Simulation summary

r2SCANh run on KBa7Bi3Se3 (No. 146) finished: magnetic moment per atom = 0.00 μ_B/atom
r2SCAN run on Ca2RhCu3 (No. 166) finished: B0 = 90 GPa
r2SCAN+rVV10 run on Pb8Te (No. 139) finished: cell volume per atom = 30.5 A^3/atom
r2SCAN+rVV10 run on Cu2Zn2Ge3I12 (No. 12) finished: rigidity modulus = 11 GPa, tensile modulus = 27 GPa